compound; method; remark; ionic part of the static dielectric constant
amorphous indium lanthanum oxide with In:La = 5:1; r2SCAN; "a learned potential made the glass; not checked against measurements; sensitive to soft modes"; 12.9